Calculated properties

Formula	System	Method	Calculated VBM–CBM gap [eV]
ordered CrICl₀.₅Br₁.₅	sheet	DFT-HSE06	2.59